Computed values

PBEsol on HSE06 geometries gives an iron atom occupying a gallium lattice site complexed with an interstitial hydrogen atom (Fe_Ga–H_i) in β-gallium oxide (space group C2/m) (charge state 0, S = 2, Ga site with 6 O neighbors at 2.00 Å on average, approximate C1 symmetry) a net spin magnetization summed over all Fe sites of 3.64 electrons, a net spin magnetization summed over all Ga sites of -0.01 electrons, a net spin magnetization summed over all H sites of 0.01 electrons and a net spin magnetization summed over all O sites of 0.37 electrons.